{"formula": "In₆Se₅S", "sg": "P3m1", "xc": "PET-OMAD-S+D3(BJ) (machine-learned potential)", "lowest optical phonon at the zone centre (negative if imaginary) [cm⁻¹]": 19.11}
{"formula": "NbVZr₂Ti₄As₄", "sg": "Amm2", "xc": "MACE-MPA-0 (machine-learned potential)", "lowest optical phonon at the zone centre (negative if imaginary) [cm⁻¹]": 60.17}